First-principles data

r2SCAN+rVV10 run on (NO2)BF4 (P21/c, #14) finished: me* (DOS) = 25 m0, NC (300 K) = 3.2e+21 cm⁻³, E_CB2 − E_CB1 = 0.00 eV, mh = 44 m0, DOS effective mass m*_DOS (holes) = 29 m0, effective DOS Nv (T = 300 K) = 3.9e+21 cm⁻³
r2SCAN+rVV10 run on ordered Mg0.5Cd0.5SnP2 (I-4, #82) finished: me* (DOS) = 0.13 m0, NC (300 K) = 1.2e+18 cm⁻³, E_CB2 − E_CB1 = 0.48 eV, mh = 0.55 m0, DOS effective mass m*_DOS (holes) = 0.86 m0, effective DOS Nv (T = 300 K) = 2e+19 cm⁻³
r2SCAN run on La2Al4O9 (Pbam, #55) finished: me* (DOS) = 4.0 m0, NC (300 K) = 2e+20 cm⁻³, E_CB2 − E_CB1 = 0.00 eV, mh = 5.9 m0, DOS effective mass m*_DOS (holes) = 11 m0, effective DOS Nv (T = 300 K) = 9.5e+20 cm⁻³
r2SCAN+U run on AlVMoO6 (P42nm, #102) finished: me* (DOS) = 8.8 m0, NC (300 K) = 6.6e+20 cm⁻³, CB1–CB2 separation within the CBM spin channel = 0.01 eV, mh = 9.7 m0, DOS effective mass m*_DOS (holes) = 15 m0, effective DOS Nv (T = 300 K) = 1.5e+21 cm⁻³
r2SCAN run on CaNbSi2O7 (C2) finished: me* (DOS) = 3.1 m0, NC (300 K) = 1.4e+20 cm⁻³, CB1–CB2 separation within the CBM spin channel = 0.25 eV, energy separation to the opposite-spin conduction band minimum = 0.50 eV, mh = 20 m0, DOS effective mass m*_DOS (holes) = 13 m0
r2SCAN+rVV10 run on K4NaCuO2S (P4/mmm, #123) finished: me* (DOS) = 0.69 m0, NC (300 K) = 1.4e+19 cm⁻³, E_CB2 − E_CB1 = 1.57 eV, mh = 5.5 m0, DOS effective mass m*_DOS (holes) = 11 m0, effective DOS Nv (T = 300 K) = 9.5e+20 cm⁻³
r2SCAN+rVV10 run on CsOH·3H2O (P21/c) finished: me* (DOS) = 0.46 m0, NC (300 K) = 7.9e+18 cm⁻³, E_CB2 − E_CB1 = 1.48 eV, mh = 9.3 m0, DOS effective mass m*_DOS (holes) = 11 m0, effective DOS Nv (T = 300 K) = 9.5e+20 cm⁻³
r2SCAN+rVV10 run on Cs2PbNp2Se6 (C2/m, #12) finished: me* (DOS) = 10 m0, NC (300 K) = 8e+20 cm⁻³, CB1–CB2 separation within the CBM spin channel = 0.00 eV, mh = 6.3 m0, DOS effective mass m*_DOS (holes) = 5.2 m0, effective DOS Nv (T = 300 K) = 3e+20 cm⁻³